First-principles data

Compound; Space group; System; Functional; Calculated band gap [eV]
cubic Ru2VZn(110); Fm-3m; film 4.2 angstroms in thickness; SOGGA; 0.00